Computed values

r²SCAN0 gives SnSiGeC$_{3}$ (Cm) (remark: doubtful: it includes the strain energy of another functional's geometry) a mixing enthalpy with respect to P3m1 SnSi$_{2}$C$_{3}$ and P3m1 SnGe$_{2}$C$_{3}$ of -2.069 meV/atom.